DFT results

At the r2SCAN level, LuAg₄Sc₃S₈ (R3m) shows a volume per atom of 21 Å³ per atom.
At the r2SCAN level, a (100)-oriented LaNiGa surface (P2₁/c) (spin polarization neglected) shows an E_vac − EF of 2.9 eV.